Simulation summary

orthorhombic GaB$_{5}$N$_{4}$P$_{2}$ (space group Amm2, #38), at 1 GPa / PBE0@PBE / calculated bandgap: 1.64 eV